With HSE06-D3(BJ)//r²SCAN+rVV10, we obtain for the reaction Br* + H* → HBr(g) (recombinative desorption) at facing atoms of two dimer rows (Si-Br and Si-H) on clean Si(001)-(2×1) apart from the reaction site (cell cross-section 2.36 nm² parallel to the surface) (remark: not checked against measurements; a state with two lone dangling bonds may have a lower, spin-polarized form) a reaction energy to the separated products of 2.72 eV.
With BEEF-vdW + harmonic transition-state theory on rescaled rev-vdW-DF2 geometries and vibrations, we obtain for oxygen outdiffusion at the ruthenium (10-10) surface (1.4 O atoms/nm², from the most stable subsurface site within 2.15 Å of the surface to the most stable surface site) a decimal logarithm of the rate constant k in reciprocal seconds at 200 °C of 12.6, a decimal logarithm of the rate constant k in reciprocal seconds at 300 °C of 12.7 and a decimal logarithm of the rate constant k in reciprocal seconds at 400 °C of 12.7.
Calculations on the surface reaction Al(N(CH3)2)Br(ads) → Al(N(CH3)2)(ads) + Br(ads) on Al3Ti(110) with Al termination with harmonic transition-state theory on rev-vdW-DF2 (remark: this method missed its lab check on barriers) yield a log₁₀ of the forward rate constant k_f (s⁻¹) at 200 °C of 4.4, a log₁₀ of the forward rate constant k_f (s⁻¹) at 300 °C of 6.1, a log₁₀ of the forward rate constant k_f (s⁻¹) at 400 °C of 7.1 and a base-10 logarithm of the per-site reverse rate constant in s⁻¹ at 300 °C and unit coverages of 13.1.
Calculations on an isolated neutral He–Nb atom pair (lowest potential curve found, separated-atom asymptote set to zero) with scalar-relativistic CCSD(T) (remark: not checked against measurements) yield a pair potential V(r) at r = 1.3 Å of 5.052 eV, a pair potential V(r) at r = 1.4 Å of 3.053 eV, a pair potential V(r) at r = 1.5 Å of 1.803 eV, a pair potential V(r) at r = 1.6 Å of 1.043 eV, a pair potential V(r) at r = 1.8 Å of 0.346 eV and a pair potential V(r) at r = 2 Å of 0.143 eV.
With RPBE-D3//r²SCAN+rVV10, we obtain for In(acac)3 adsorbed on hydroxylated α-Al2O3(0001), with 15.3 bridging OH per nm² (coverage 0.73 per nm², intact) (remark: not checked against measurements) an adsorption energy E_ads (negative = exothermic) of -1.70 eV.
Calculations on a Zn atom (bonded to 4 O; 3.50 Å from the defect) at an O vacancy holding one H (charge +1; as H on metal; the missing O was bonded to 2 In and 1 Zn; nearest metals Zn at 1.9 Å, In at 2.1 Å, In at 2.3 Å, Ga at 3.2 Å and Ga at 3.3 Å) in amorphous InGaZnO4 (cooled at 270 K/ps) with LAK on r²SCAN geometries (remark: such values missed their lab check; a learned potential made the glass) yield a ⁶⁷Zn NQCC (C_Q) of 31.9 MHz.
Calculations on a TiO2/SnO2 superlattice (rutile phase, (001) stacking) (1 and 3 cation planes in turn, stress-free, space group Cmmm, the ideal rutile cell's axes a ≤ b) with DFT (LDA) (remark: the same calculation in PBEsol on the r2SCAN+rVV10 structure missed its lab check) yield an a-axis high-frequency permittivity ε_∞ of 4.91, a high-frequency dielectric constant along b of 4.91 and a c-axis electronic dielectric constant of 5.52.
Calculations on the gas-phase reaction SiHCl3 → SiCl2 + HCl with transition-state theory on PBE0-D3(BJ) with Lindemann falloff (remark: the same calculation in ωB97M-V missed its lab check on main-group rates) yield a log10 of the rate coefficient in s⁻¹ at 300 °C with N2 as bath gas at 100 Pa of -11.0.
Calculations on the (H_i + La_Hf) complex in m-HfO2 (total magnetization (μB): 0 for q = 0, 1 for q = -1) with DFT-r2SCAN (remark: one charge is never the lowest (negative U); one charge would lose its carrier to a band; this method missed its lab check) yield a transition level ε(0/-) measured from the VBM of 4.71 eV and a transition level ε(0/-) measured down from the CBM of -0.13 eV.
Calculations on Zr5Al4 (P63/mcm) (r2SCAN structure) with LAK yield a ⟨v_F⟩ of 3.25 ×10⁵ m/s.
With r²SCAN + a Boltzmann size-effect model, we obtain for FeB-type SiTi (Pnma, #62) (monocrystalline with (100) top facet, current flow along [010], zero surface specularity) (remark: not checked against measurements; its bulk resistivity comes from a calculation that missed its lab check) a square-wire resistivity at 295 K and 5 nm linewidth of 74.9 μΩ cm, a square-wire resistivity at 295 K and 10 nm linewidth of 47.9 μΩ cm and a square-wire resistivity at 295 K and 20 nm linewidth of 33.8 μΩ cm.
Calculations on one Rh atom on suspended single-layer 1T-HfS2 with a closest-spaced pair of V_S, one per face (landing site, 46 atoms in the sheet supercell) with HSE06+rVV10 on r²SCAN+rVV10 geometries (remark: the spin state depends on the k-mesh) yield a HOMO energy relative to the vacuum level on the atom's side of -5.05 eV and a LUMO energy relative to the vacuum level on the atom's side of -4.71 eV.